crystal	symmetry	theory	colour CIELAB (L*)	colour CIELAB (a*)	colour CIELAB (b*)	colour CIELAB (C*)
InRu₆Zr₅	#71	DFT (r2SCAN)	76	2	-1	3
PdCa₂Sr	#63	DFT (r2SCAN)	84	-2	16	16